Simulation summary

BaIn2P2 (P63/mmc)
functional: DFT-r2SCAN
formation energy: -0.8 eV atom⁻¹

BaZn2(BO3)2 (P212121, no. 19)
functional: DFT-HSE06
formation energy: -2.3 eV atom⁻¹